First-principles data

r2SCAN+rVV10 with HSE06 band edges predicts that trigonal HfS$_{2}$(0001) with a tetragonal SrCu$_{2}$O$_{2}$(100) overlayer has a valence offset (film less substrate) of 0.66 eV and a conduction offset (film less substrate) of 1.91 eV.
r2SCAN with HSE06 band edges predicts that MgZr on amorphous SiO2 (remark: a learned potential made the glass; doubtful) has a hole barrier of 6.012 eV.